[r²SCAN] silver gold sulfide Ag5Au3S4 (P1, no. 1): modulus of rigidity = 7 GPa, E-modulus = 19 GPa
[Boltzmann equation in r2SCAN+rVV10, with Ca's mass set to 24.3] CaZnSn2As4 (I-4), temperature: 300, mass of: Ca, mass: 24.3: Tr(κph)/3 at T = 300 K from the phonon Boltzmann equation at the r2SCAN level, with one atomic species assigned a different mass = 1.62 W/mK, maximum directional κL at 300 K from the r2SCAN phonon Boltzmann transport equation with one element's mass modified = 1.70 W/mK, lowest directional κL at 300 K (r2SCAN, phonon BTE, mass of one element altered) = 1.48 W/mK, κL,max/κL,min at 300 K (r²SCAN, BTE, mass of one element modified) = 1.15, r2SCAN BTE isotope-pure κph at T = 300 K, averaged over directions, with one element assigned a different mass = 1.63 W/mK, average frequency-normalised phonon broadening at 300 K from Boltzmann transport in r2SCAN with a modified mass for one element = 2.31 %